Crystal, Case, Theory, Remark, "Core-level N 1s binding energy (from the vacuum level of the adsorbate-free surface, calibrated to one measured line) [eV]", Core-level N 1s binding-energy shift (relative to the substrate's own line) [eV]
clean β-Si3N4(0001) surface, "surface N atom (bonded to 2 Si, and to Si of the adsorbate; 0.1 Å below the adsorbate-free surface's top heavy atom) beside reacted SiMe2(NMe2)2 (split into C6H17N2Si (on N and Si) and H (on N)), adsorbate coverage of 0.67 per nm²", PBEsol ΔSCF on r²SCAN+rVV10 geometries, "its lab check passed, but had no case like this; the surface is metastable, as it has a lower form; other products may be lower", 403.31, 0.50